Task: estimate the r2SCAN+rVV10 result for NMe3 adsorbed on amorphous SiO2 with 4.1 Si-CH3 per nm² (molecular adsorbate, areal density 0.69 nm⁻²) (remark: one small patch, and a learned potential made the glass).
Answer: shortest nonbonded distance from adsorbate N to surface H 2.32 Å

Q: What does LC-ωPBE-D3(BJ)/SMD//B3LYP-D4 give for Si–Si bond cleavage by aqueous OH⁻ at the (100)-like SiHF-Si edge site of the H-terminated Si10 cage cluster (with 3 extra explicit water molecules and 1 M etchant, via an associative route) (remark: this method missed its lab check)?
A: The Gibbs energy of the reactant complex relative to the separated reactants (25 °C) is 44.2 kJ/mol, the Gibbs energy of the first intermediate relative to the separated reactants (adduct, 25 °C) is -16.2 kJ/mol, the Gibbs energy of the second intermediate relative to the separated reactants (with the bond broken and a new group on the center, 25 °C) is -0.8 kJ/mol, the Gibbs energy of the third transition state relative to the separated reactants (H transfer, 25 °C) is 7.8 kJ/mol and the Gibbs energy of the product complex relative to the separated reactants (25 °C) is -84.4 kJ/mol.